- FePt3Ni4 [Immm]: EAM (force field) (remark: without LO-TO splitting) highest phonon wavenumber at q = 0 (without LO–TO splitting) 264 cm⁻¹
- Al3Cu3Pt [R3m]: SevenNet-l3i5 (machine-learned potential) (remark: without LO-TO splitting) highest phonon wavenumber at q = 0 (without LO–TO splitting) 347 cm⁻¹
- CuBa2B2O6 [R-3m]: MACE-MPA-0 (machine-learned potential) (remark: without LO-TO splitting) highest phonon wavenumber at q = 0 (without LO–TO splitting) 1102 cm⁻¹
- ordered TaSi0.5Ge0.5 [Pmmm]: PET-OMAD-S (machine-learned potential) (remark: without LO-TO splitting) highest phonon wavenumber at q = 0 (without LO–TO splitting) 356 cm⁻¹